lanthanum manganese nitride LaMnN<sub>2</sub> [No. 59], temperature: 600 K
functional: DFT-r2SCAN
κ<sub>lat</sub>: 4.1 W/mK
phonon thermal conductivity of the isotopically pure crystal: 4.1 W/mK
lattice thermal conductivity κ<sub>L</sub> for 100 nm grains: 3.2 W/mK
thermal diffusivity of the lattice: 1.4 mm²/s
isochoric heat capacity per unit volume: 2.92 MJ/(m³ K)
anharmonic phonon linewidth as a percentage of phonon frequency (weighted by heat capacity): 5.1

ZnP<sub>2</sub>S<sub>6</sub> [No. 15], temperature: 300 K
functional: DFT-r2SCAN
lattice thermal conductivity along the a axis: 2.8 W/mK
lattice thermal conductivity κ<sub>l</sub> in the b direction: 2.3 W/mK
c-axis lattice thermal conductivity: 2.9 W/mK

RbAgThSe3 [Cmcm], at 300 K
functional: r2SCAN+rVV10
lattice thermal conductivity along the a axis: 2.3 W/mK
lattice thermal conductivity κ<sub>l</sub> in the b direction: 0.57 W/mK
c-axis lattice thermal conductivity: 1.8 W/mK

ZnMnSeS [No. 160], temperature: 300 K
functional: DFT-r2SCAN
lattice thermal conductivity along the a axis: 14 W/mK
lattice thermal conductivity κ<sub>l</sub> in the b direction: 14 W/mK
c-axis lattice thermal conductivity: 13 W/mK